Calculated properties

1. LiSr₈Co₁₄RuO₃₂ (Pm, no. 6): r2SCAN+U formation energy from the elements -1.78 eV atom⁻¹
2. LiMg₂Hf₂TaN₆ (Fddd, no. 70): PBEsol mass per unit volume 8.77 g cm⁻³, energy relative to the most stable decomposition products 13 meV per atom